Simulation summary

[r2SCAN] Co3AlSi5 (Imm2, No. 44), (101) slab, spin-paired calculation: surface formation energy = 1.67 J/m2
[r2SCAN] Zn8TeSe7 (F-43m), (100) surface: surface formation energy = 0.55 J/m2
[r2SCAN] YThB5 (C2/c, No. 15), (111) slab: surface formation energy = 1.55 J/m2
[r2SCAN] MgWMo2N6 (R3m), (01-12) surface (remark: may be polar): surface formation energy = 2.89 J/m2
[r2SCAN] Zn2Mo3O8 (P6_3mc, No. 186), (10-13) slab (remark: may be polar): surface formation energy = 1.31 J/m2
[r2SCAN] CaAlTiN3 (Cmcm, No. 63), (130) slab (remark: perhaps lowered by a distortion): surface formation energy = 0.95 J/m2
[r2SCAN] Fe3Pt (Pm-3n, No. 223), (221) slab: surface formation energy = 2.34 J/m2
[r2SCAN] Ba3Al6Si2O16 (C2, No. 5), (010) slab (remark: may be polar): surface formation energy = 1.36 J/m2
[r2SCAN] TlBa2NbO6 (R-3m, No. 166), (01-15) slab (remark: perhaps lowered by a distortion): surface formation energy = 0.76 J/m2
[r2SCAN] AgHg2GaSCl3 (P-1, No. 2), (11-1) slab: surface formation energy = 0.12 J/m2
[r²SCAN+rVV10] Ra4Ba4PtHf7O24 (P-43m, No. 215), (100) slab: surface formation energy = 1.39 J/m2
[r²SCAN+rVV10] Cs2CdGeTe4 (C2/c), (112) surface (remark: perhaps lowered by a distortion): surface formation energy = 0.30 J/m2
[r2SCAN] CoNiP6 (C2/m, No. 12), (100) slab, spin-paired calculation: surface formation energy = 1.05 J/m2
[r2SCAN] Mo2CH (R-3m, No. 166), (10-17) slab: surface formation energy = 2.38 J/m2
[r2SCAN] Pd3PtZn4 (I4/mmm), (114) surface: surface formation energy = 1.36 J/m2
[r²SCAN+rVV10] BeAl2SiN4 (I-4), (100) surface: surface formation energy = 4.76 J/m2
[r2SCAN] Mg3Rh4Al (Im-3m, No. 229), (100) slab: surface formation energy = 2.04 J/m2
[r2SCAN] Sr2Te7O16 (P3), (2-1-11) surface (remark: perhaps lowered by a distortion): surface formation energy = 0.17 J/m2
[r2SCAN] La15Al15HfSnO48 (R3), (0001) surface (remark: may be polar): surface formation energy = 1.86 J/m2
[r2SCAN] ThCr2Si2-type TlCo2S2, (001) slab: surface formation energy = 0.20 J/m2
[r²SCAN+rVV10] InSnGeAs (Pmn2_1, No. 31), (010) slab: surface formation energy = 0.67 J/m2
[r2SCAN] KCo2Te2 (Cmmm, No. 65), (111) slab: surface formation energy = 0.28 J/m2
[r2SCAN] GdFeNi4 (P6/mmm), (11-21) surface: surface formation energy = 2.10 J/m2
[r2SCAN] MgAs4 (P4_12_12, No. 92), (103) slab: surface formation energy = 0.66 J/m2